Simulation summary

PET-OMat-S (machine-learned potential) gives MgHf2Pd3 in P4/mmm, no. 123 a bulk modulus of 100 GPa.